aluminum at a Σ = 19 (331)[1-10] symmetrical tilt boundary in an fcc copper bicrystal, most stable site, one solute atom per 1.11 nm² by DFT-r2SCAN → shortest Al-Cu distance from the solute 2.54 Å, Bader charge of the Al solute 1.58 e, Voronoi volume of the Al solute 12.4 Å³